According to LAK on r2SCAN geometries, an H atom (neighbours Ga at 1.62 Å (which has 3 O), Zn at 1.92 Å (4 O); nearest O at 2.48 and 2.65 Å) at an O vacancy holding two H (charge +2; as one H on metal and a hydroxyl; the missing O was bonded to 2 In, 1 Ga and 1 Zn; nearest metals Zn at 2.0 Å, Ga at 2.1 Å, In at 2.6 Å, In at 2.7 Å and Ga at 3.3 Å) in amorphous InGaZnO4 of low density (4.75 g/cm³) (remark: such values missed their lab check, which had only other elements; a learned potential made the glass) has a ²H quadrupole coupling constant C_Q of 0.074 MHz and a η (EFG) of 0.17.

According to r2SCAN ΔSCF on r2SCAN+rVV10 geometries, a surface O atom (bonded to 3 In, and to Hf of the adsorbate; 0.1 Å above the adsorbate-free surface's top heavy atom) beside the adsorbed product of the step HfCl4 → HfCl3* + Cl* on pristine bixbyite-type In2O3(111) (θ = 0.56 nm⁻²) (remark: its lab check passed, but had no case like this; the product may have lower forms) has an O 1s BE (vs. E_vac of the adsorbate-free surface, one-point calibration to experiment) of 534.78 eV, an O 1s core-level shift with respect to the substrate line of -0.16 eV, an O 1s BE shift from the substrate line (initial-state part only) of -0.30 eV and a final-state component of the O 1s CLS (referenced to the substrate line) of 0.14 eV.

According to r2SCAN+rVV10, a Si atom (in C7H9O2Si; bonded to 2 O and C, and to O of the surface) of the adsorbed product of the step O-SiPh(OMe)2* + H2O → O-SiPh(OH)(OMe)* + MeOH (earlier: SiPh(OMe)3 binds at O-H and loses OMe as MeOH) on α-cristobalite SiO2(101) with 4.9 single silanols per nm² (coverage 0.61 per nm²) (remark: the product may have lower forms) has a Si–O bond length of 1.64 angstrom, a Si–C bond length of 1.84 angstrom, a bond length between adsorbate Si and surface O of 1.62 angstrom and a vertical position with respect to the top non-H surface atom prior to adsorption of 1.1 angstrom.

At the transition-state theory on HSE06-D3(BJ)//r2SCAN+rVV10 level, the reaction SiMe(NMe2)3 → SiMe(NMe2)2* + NMe2* (SiMe(NMe2)3 = tris(dimethylamino)(methyl)silane) on a-HfO2 slab with 6.7 surface OH per nm² (at a gas pressure of 10 Pa, in a 1.19 nm² simulation cell) (remark: r2SCAN+rVV10 missed its lab check on sticking probabilities; one patch of a glass that a learned potential made; other bonds change too; the product can fall back, so it assumes a further step that takes 1 s; with estimated vibrations) shows a log10 of the net turnover frequency in s⁻¹ at 150 °C, neglecting competing reactions of -8.7, a log10 of the net turnover frequency in s⁻¹ at 250 °C, neglecting competing reactions of -8.0, a log10 of the net turnover frequency in s⁻¹ at 350 °C, neglecting competing reactions of -9.1 and a log10 of the net turnover frequency in s⁻¹ at 450 °C, neglecting competing reactions of -10.3.

At the rev-vdW-DF2 level, the loss of one F atom from adsorbed SiH2F to the Ir(211) surface, leaving SiH2* and F* shows a TS F···Si distance (bond cleavage) of 2.42 angstrom, a modulus of the imaginary harmonic frequency of the transition structure on a rigid slab of 191 cm⁻¹, a q_ads(TS), net Bader charge of 0.22 e and a zero-point energy contribution to the forward activation barrier of -0.04 eV.

According to r2SCAN + a Boltzmann size-effect model, Mg2Ni3Si Laves phase (single-crystalline, specularity parameter p = 0, average over crystal orientations) (remark: not checked against measurements; its bulk resistivity comes from a calculation that missed its lab check) has a thin-film resistivity at 295 K and 5 nm thickness of 41.8 micro-ohm cm, a thin-film resistivity at 295 K and 10 nm thickness of 30.3 micro-ohm cm, a thin-film resistivity at 295 K and 20 nm thickness of 24.0 micro-ohm cm and a thin-film resistivity at 295 K and 50 nm thickness of 20.0 micro-ohm cm.

At the PBEsol on rescaled r2SCAN geometries level, a free-standing (10-10) nanofilm (thickness 1.17 nm) of hexagonal Ru (elemental ruthenium) [P6_3/mmc, No. 194] (10 atomic layers, Ru termination top and bottom, bulk-truncated d12 = 0.78 Å) (remark: functionals differ widely on its moments) shows a Fermi-level DOS per atom of 1.25 states/(eV atom).

According to ωB97M-V//ωB97X-D3(BJ), gaseous InMe(OAc) (name: (acetato)(methyl)indium) (remark: not checked against measurements) has a vertical ionisation energy (VIE) of 7.59 eV, an IE_ad of 6.46 eV, an EA_vert of 1.28 eV, an adiabatic electron affinity of 1.79 eV and a vertical detachment energy of the anion of 2.28 eV.

At the HSE level, a magnesium–hydrogen defect pair (Mg_Al–H_i) in θ-aluminium oxide (most favourable atomic arrangement for each defect charge) (remark: the supercell may bias an open shell's anisotropy; not checked against measurements) shows a defect level E(+1/0) − Ev, hydrostatic strain with ΔV/V₀ = -1.5% of 0.151 eV, a defect level E(+1/0) − Ev, hydrostatic strain with ΔV/V₀ = +1.5% of 0.197 eV, a thermodynamic transition level ε(+1/0) relative to the valence band maximum under -2% biaxial strain in the (001) plane of 0.146 eV, a thermodynamic transition level ε(+1/0) relative to the valence band maximum under +2% biaxial strain in the (001) plane of 0.203 eV, a defect level E(+1/0) − Ev, uniaxially stressed along [100] to -1% strain of 0.172 eV and a defect level E(+1/0) − Ev, uniaxially stressed along [100] to +1% strain of 0.175 eV.

According to rev-vdW-DF2//r2SCAN+rVV10, the reaction OH(surface) + 1/2 F2(g) → F(surface) + 1/2 O2(g) + 1/2 H2(g) on hydroxylated rutile SnO2(110), with 4.7 terminal OH and 4.7 bridging OH per nm², after replacing 4.7 OH per nm² by F (1.29 nm² cell) (remark: not checked against measurements; sensitive to the slab's thickness) has a mean reaction energy between zero coverage and this coverage of -0.47 eV.

According to rev-vdW-DF2, the reaction Al(CH3)I* → AlI* + CH3* on Mo(110) (remark: this method missed its lab check; an adsorbate has partly split; a pose with a barely broken bond is lower; no saddle, as the path falls straight to the products) has an energy barrier of the proposed pathway from the adsorbed reactant of 1.15 eV.

At the transition-state theory on rev-vdW-DF2//r2SCAN+rVV10 level, BCl3 adsorbed on clean p(2×2)-reconstructed Si0.5Ge0.5(100) surface with asymmetric dimers (A = 1.22 nm² per cell) (remark: not checked against measurements; one random arrangement of the alloy) shows a kB T² d ln k_des/dT for molecular desorption at 250 °C of 0.28 eV, a log10 k_des (k_des in s⁻¹) for desorption of the intact molecule at 150 °C of 12.0, a log10 k_des (k_des in s⁻¹) for desorption of the intact molecule at 250 °C of 12.7 and a log10 k_des (k_des in s⁻¹) for desorption of the intact molecule at 350 °C of 13.1.

According to GGA-PBEsol, Mg/Si co-doped zinc-blende AlN (4.17% Mg and 4.17% Si, as fractions of cation sites) (fully relaxed Al44Mg2Si2N48 supercell, one special quasi-random structure) (remark: the same calculation in HSE06 missed its lab check) has a calculated energy gap (counting any defect levels) of 2.25 eV.

According to transition-state theory on r2SCAN+rVV10, 1,3-diisopropylimidazol-2-ylidene adsorbed on amorphous Si3N4 with 4.3 NH2 and 4.3 NH per nm² (2.33 nm² cell) (remark: not checked against measurements; one patch of a glass that a learned potential made; the slab has a lower form) has a kB T² d ln k_des/dT for molecular desorption at 250 °C of 0.97 eV, a log10 of the desorption prefactor of the molecularly adsorbed species in s⁻¹ at 250 °C of 17.6, a log10 k_des (k_des in s⁻¹) for desorption of the intact molecule at 150 °C of 6.0, a log10 k_des (k_des in s⁻¹) for desorption of the intact molecule at 250 °C of 8.2, a log10 k_des (k_des in s⁻¹) for desorption of the intact molecule at 350 °C of 9.7 and a log10 k_des (k_des in s⁻¹) for desorption of the intact molecule at 450 °C of 10.7.

According to LAK on r2SCAN geometries, a Zn atom (bonded to 5 O; to 4 O without the defect; 3.67 Å from the defect) at an O vacancy (charge 0; the missing O was bonded to 4 In; nearest metals In at 1.5 Å, In at 2.1 Å, In at 2.2 Å, In at 2.6 Å and Zn at 3.7 Å) in non-crystalline In–Ga–Zn oxide with [In]:[Ga]:[Zn] = 5:1:6 (remark: such values missed their lab check; a learned potential made the glass) has a C_Q(⁶⁷Zn) of -23.1 MHz.

At the r²SCAN level, an O atom (neighbours Ga at 1.92 Å (which has 3 O), Zn at 1.97 Å (4 O), Zn at 2.04 Å (4 O), Zn at 2.08 Å (4 O); 3.25 Å from the defect) at an O vacancy holding one H (charge 0; as H on metal; the missing O was bonded to 2 Ga and 2 Zn; nearest metals Ga at 1.8 Å, Ga at 1.8 Å, Zn at 2.3 Å, Zn at 2.3 Å and Zn at 3.5 Å) in amorphous ternary oxide containing gallium and zinc in a mole ratio of 1 to 1 (remark: not checked against measurements; a learned potential made the glass; this form is never the stable one in HSE06) shows an isotropic component of the ¹⁷O hyperfine tensor of -102 MHz, a principal value of A(¹⁷O) with the smallest magnitude of -89.0 MHz, an intermediate-magnitude principal component of the oxygen-17 hyperfine interaction of -89.0 MHz and a largest-magnitude ¹⁷O A-tensor principal component of -130 MHz.

According to HSE06 on r2SCAN geometries, ZnO [P63mc] (wurtzite structure, in shear on (10-10) along [0001], other stresses relaxed) (remark: the same calculation in r2SCAN missed its lab check; in r2SCAN an instability sets in before the peak) has a theoretical shear strength estimated at the r2SCAN peak-stress strain of 13.4 GPa.

At the transition-state theory on rev-vdW-DF2//r2SCAN+rVV10 level, the reaction Hacac → C5H7O2* + H* (by C-H scission, with further changes of bonds; Hacac = acetylacetone (enol)) on clean Pt(111) (at a gas pressure of 10 Pa, in a 1.07 nm² simulation cell) (remark: this method missed its lab check on sticking probabilities; assumes that the H is carried off; its electronic state is in doubt; other bonds change too; with estimated vibrations) shows a log10 of the net turnover frequency in s⁻¹ at 150 °C, neglecting competing reactions of 3.3, a log10 of the net turnover frequency in s⁻¹ at 250 °C, neglecting competing reactions of 2.4, a log10 of the net turnover frequency in s⁻¹ at 350 °C, neglecting competing reactions of 1.8 and a log10 of the net turnover frequency in s⁻¹ at 450 °C, neglecting competing reactions of 1.4.

According to rev-vdW-DF2, an EtCp overlayer on the (0001) face of cobalt (in-plane cell area 1.33 nm²) (remark: not checked against measurements) has an average formation energy per adsorbate with respect to CH4 and H2 gases, 0.8 adsorbates/nm² of 5.31 eV, an average formation energy per adsorbate with respect to CH4 and H2 gases, 1.5 adsorbates/nm² of 5.39 eV, an average formation energy per adsorbate with respect to CH4 and H2 gases, 2.3 adsorbates/nm² of 5.39 eV, an average formation energy per adsorbate with respect to CH4 and H2 gases, 3.0 adsorbates/nm² of 5.59 eV and an average formation energy per adsorbate with respect to CH4 and H2 gases, 3.8 adsorbates/nm² of 6.17 eV.

At the r2SCAN+rVV10 level, polar orthorhombic ZrO2 (space group 29) with cation-site Al at 18.8% and compensating O vacancies on 4.69% of the O sublattice (fully relaxed Zr26Al6O61 supercell, one special quasi-random structure) (remark: the polar phase is strongly distorted) shows an average AIM (Bader) charge of Al of 2.59 e, an average AIM (Bader) charge of Zr of 2.68 e and an average AIM (Bader) charge of O of -1.40 e.

At the r2SCAN+rVV10 level, the etch reaction SnF4(s) + 2 PMe3(g) → SnF4(PMe3)2(g) of SnF4(s) [I4/mmm] shows an overall reaction energy, normalized per atom removed of -0.63 eV.

According to PBEsol on r2SCAN geometries, interstitial Li in amorphous MgSiO3 (in charge state +1, EF = (E_VBM + E_CBM)/2, averaged over the most favourable site per cell) (remark: not checked against measurements; a learned potential made the glass; the glass settled further in some cells) has a solution energy with respect to elemental bulk Li of -2.48 eV and a solution energy with a gas-phase Li atom as reference of -4.16 eV.

According to r2SCAN on PBEsol geometries, vacancies created by randomly removing Al atoms in cubic Os-Al compound OsAl [Pm-3m, No. 221] (12% of Al sites, equivalent to 6.1 per 100 total lattice sites) has a rough proportion of the projected density of states (PDOS) at the Fermi energy due to aluminum of 0.0 % and a rough proportion of the projected density of states (PDOS) at the Fermi energy due to osmium of 100 %.

According to HISS + transition-state theory with a kT/h prefactor, a Si DB with three O nearest neighbours near the interface of SiO2/4H-SiC, polar faces (4.6 Å into the amorphous SiO2 from interface 1, the Si face, (0001), of 4H-SiC against SiO2, total charge 0, reaction: Si-H → bare Si + H on a nearby anion) (remark: one path at one site in one model; the same calculation in HSE06 missed its lab check) has a log10 of the zero-point-energy-corrected forward reaction frequency in Hz (s⁻¹) at 125 °C of -36.9, a log10 of the zero-point-energy-corrected forward reaction frequency in Hz (s⁻¹) at 400 °C of -16.3, a log10 of the reverse-reaction rate per second with zero-point vibrational energy correction, 125 °C of -4.2 and a log10 of the reverse-reaction rate per second with zero-point vibrational energy correction, 400 °C of 3.0.

At the r²SCAN level, an O2 molecule at an interstitial site in amorphous InGaZnO with an In:Ga:Zn ratio of 1:3:2 (next to a void, where at charge 0 it settles as molecular O2 in the triplet state, both O atoms lacking bonds to metal cations) (remark: a learned potential made the glass; not checked against measurements, and a related check on crystals missed; one site in one model) shows an effective Hubbard correlation energy U of the defect of 0.17 eV.

According to ωB97X-D3(BJ), the [C6H5NH2···SiCl(OSiH3)3]‡ transition state on the gas-phase pathway to HCl + Si(OSiH3)3(NHC6H5) (singlet path, step 1 of 2; second reactant: a molecular model of a chloride; surface modeled: silica) has an imaginary frequency ν‡ (absolute value) of 41 cm⁻¹ and a total Hirshfeld charge of the reactant 1 fragment of 0.37 e.

At the r2SCAN ΔSCF on r2SCAN+rVV10 geometries level, a Cl atom (bonded to Si; one of 2 alike) of intact adsorbed SiH2Cl2 on clean Cu(111) (θ = 1.14 nm⁻²) (remark: its lab check passed, but had no case like this) shows a Cl 2p3/2 binding energy (referenced to the Fermi level, calibrated to one measured line) of 199.24 eV.

At the B2GP-PLYP-D3(BJ)//ωB97X-D3(BJ) level, the electron-induced dipolar dissociation of gaseous C2F3I into F⁻ and CF2CI⁺ (parent molecule: trifluoroiodoethylene) (remark: not checked against measurements) shows a 0 K thermochemical threshold energy of 10.26 eV.

According to HSE, Ni on Si's site in diamond cubic Si [Fd-3m] (charge +1, spin 1/2, about C3v symmetry, nucleus: Si with 4 Si at 2.36 Å, 7.64 Å from the atom with the most spin, mean of 3 alike) (remark: sensitive to the k-mesh; the isotropic part lacks core polarization) has a smallest-magnitude principal value of the ²⁹Si hyperfine tensor of -2.57 MHz, a median-magnitude eigenvalue of A(²⁹Si) of -2.76 MHz and a largest-magnitude principal component of A(²⁹Si) of -6.61 MHz.

At the HISS level, an iron interstitial defect (Fe_i) in 4H-carborundum (total magnetic moment 1 μB for q = -1 and 0 μB for q = -2) shows a total mass-weighted distortion ΔQ (-1/-2) of 0.80 amu^½ Å and a maximum displacement of any atom between the q = -1 and q = -2 geometries of 0.06 angstrom.

According to PBE0-D3(BJ)//ωB97X-D3(BJ), the gas-phase dissociation TaCl4(dmp) → TaCl3(dmp) + Cl (dmp: 3-dimethylaminopropyl) (remark: not checked against measurements) has a bond cleavage energy at 0 K of 3.80 eV.

At the r2SCAN-D4//ωB97X-D3(BJ) level, the gas-phase dissociative electron attachment e⁻ + CoF(CO)2 → Co(CO)2 + F⁻ (remark: not checked against measurements; the double hybrid and the other functionals disagree) shows a 0 K thermochemical threshold energy of 1.42 eV.